First-principles data

amorphous In-Ga oxide (In:Ga = 3:1), O atom (bonded to 4 In; 3.73 Å from the defect) at an O vacancy (charge +2; the missing O was bonded to 4 In; nearest metals In at 2.5 Å, In at 2.6 Å, In at 2.7 Å, In at 2.8 Å and Ga at 2.9 Å) | DFT (r2SCAN) (remark: not checked against measurements; a learned potential made the glass; without the cell's charged background, about 0.2 eV higher per unit of positive charge; with the core hole its sign may differ) | initial-state O 1s core-level shift (CLS) from the mean O binding energy in the defect-free film 0.26 eV | initial-state contribution to the O 1s binding energy shift, referenced to the same atom with no defect present 0.17 eV
zinc-blende GaP (space group F4̄3m), defect pair of Si incorporated on the Ga sublattice and N incorporated on the P sublattice, charge -1, Cs symmetry, local vibrational mode: the 8th highest of 8, in a phonon gap | DFT (r2SCAN) | greater of the fractional contributions to the mode kinetic energy from the 2 P neighbours 2.43 Å away from the Si of the defect 0.22 | mode KE fraction on one P at 2.43 Å from defect Si (lower of 2 values) 0.19 | proportion of the vibrational mode's kinetic energy localised on the silicon of the defect 0.14 | fraction of the mode's kinetic energy on a Ga atom 2.48 Å from the defect's Si atom 0.10 | greater of the fractional contributions to the mode kinetic energy from the 2 Ga neighbours 1.96 Å away from the N of the defect 0.03 | mode KE fraction on one Ga at 1.96 Å from defect N (lower of 2 values) 0.03
one S atom filling a single Si vacancy 5.0 Å beneath the Ni/Si-terminated (010) facet of NiSi, indices refer to a cell with b < a < c | rev-vdW-DF2 (remark: this method missed its lab check on pure metals) | substitution energy of S for Si (S referenced to gas-phase H₂S minus H₂, Si to solid Si) 0.81 eV
H elimination from Mo((CH₃)₃CN)2(N(CH₃)₂)2* to Mo((CH₃)₃CN)2(CH₃NCH₂)(N(CH₃)₂)* + H* on the Mo(110) slab precovered by 9.1 CO species per nm², lateral cell area: 1.75 nm² | optB88-vdW//rev-vdW-DF2 (remark: the same calculation in rev-vdW-DF2 missed its lab check on clean surfaces' barriers; it binds differently on the clean surface) | coverage-induced shift of the transition-state energy from its clean-surface value, both relative to the gas phase 3.16 eV
hydroxylated monoclinic HfO₂(001) surface bearing 7.6 bridging OH per nm², reaction O-H* + O-SiH(NMe2)2* → (O)2SiH(NMe2)* + HNMe2 (later ligand exchange; following O-H* + SiH(NMe2)3 → O-SiH(NMe2)2* + HNMe2; the grafted Si is bonded to one O of the surface), lateral cell size 1.06 nm² | r2SCAN+rVV10 | calculated E_gap (thin slab, incl. surface states, before reaction) 3.64 eV | calculated transition-state bandgap of the thin slab with surface states included 3.27 eV | calculated post-reaction bandgap of the thin slab with surface states included and any volatile product desorbed 4.41 eV
amorphous indium-gallium oxide (1:5 In:Ga), O atom (bonded to 3 Ga; to 2 Ga without the defect; 3.50 Å from the defect) at an O vacancy holding one H (charge -1; as H on metal; the missing O was bonded to 3 Ga; nearest metals Ga at 1.4 Å, Ga at 1.9 Å, Ga at 2.0 Å, Ga at 3.2 Å and Ga at 3.5 Å) | DFT (r2SCAN) (remark: not checked against measurements; a learned potential made the glass; metals trap two of the electrons, and in HSE06 such forms are almost never as stable as charge +1; without the cell's charged background, about 0.2 eV higher per unit of positive charge; with the core hole its sign may differ) | initial-state O 1s core-level shift (CLS) from the mean O binding energy in the defect-free film -0.26 eV | initial-state contribution to the O 1s binding energy shift, referenced to the same atom with no defect present 0.14 eV
ZrO₂ (polar orthorhombic Pca2₁) doped with Ho on 6.25% of the cation sublattice and charge-balanced by vacancies on 1.56% of O sites, zero stress, single Zr₃₀Ho₂O₆₃ SQS, single domain, axis 1 ∥ long axis, axis 3 ∥ P (fluorite reference) | r2SCAN+rVV10 (remark: not checked against measurements) | piezo coefficient d33 -2.6 pm/V | piezo coefficient d31 -1.3 pm/V | piezo coefficient d32 -3.5 pm/V | piezo coefficient d15 -2.3 pm/V | piezo coefficient d24 8.7 pm/V | effective d33,f of a film clamped by its substrate, along c -4.14 pm/V
an extra Sn atom in amorphous Zr41Si11N48, relaxed from the largest voids, mean over sites | DFT (r2SCAN) (remark: not checked against measurements; a learned potential made the glass) | solution energy with respect to elemental bulk Sn 1.23 eV
pristine p(2×2)-reconstructed Ge(100) with buckled dimers, Al atom (in AlCl2; bonded to 2 Cl, and to 2 Ge of the surface) of the adsorbed product of the step AlCl3 → AlCl2* + Cl*, coverage 0.78 × 10¹⁴ cm⁻² | r2SCAN ΔSCF on r2SCAN+rVV10 geometries (remark: not checked against measurements; the product may have lower forms) | Al 2p3/2 binding energy shift relative to Al bonded to 3 Cl in gas-phase AlCl₃ -4.29 eV | initial-state term of ΔEB(Al 2p3/2) relative to Al attached to 3 Cl in AlCl₃ gas -1.43 eV | Al 2p3/2 BE shift due to final-state effects, referenced to Al with 3 bonded Cl neighbors in AlCl₃ vapor -2.86 eV
Mg-W co-doped m-HfO₂ (P21/c), 3.12 cat% Mg and 3.12 cat% W, stress-free, Hf₃₀MgWO₆₄ SQS supercell, one configuration | hybrid DFT (HSE06) (remark: not checked against measurements) | orientationally averaged ε∞ 4.30
aqueous conversion of [WO2(H3SiO4)2(OH)]⁻ (distorted trigonal bipyramidal, singlet, ligand bound by 2 O, protonated at O ×6) to [WO2(H3SiO4)2(OH)(H2O)]⁻ (octahedral, singlet, ligand bound by 2 O, protonated at O ×6), balanced by liquid water; ligand, in any protonation state: silicate | PBE0-D3(BJ)/SMD//B3LYP-D4 with no outer waters (remark: not checked against measurements) | change in standard Gibbs free energy at 25 °C 16.7 kJ/mol
elementary step O₂* → 2O* on Ru(0001) in the presence of 5.9 CH₃* per nm², lateral cell area: 1.02 nm² | harmonic transition-state theory on r2SCAN+rVV10//rev-vdW-DF2 (remark: the same calculation in rev-vdW-DF2 missed its lab check on clean surfaces' barriers) | log10 of the reverse rate coefficient in s⁻¹ per surface site at 300 °C, for unit coverages of the reacting species -17.9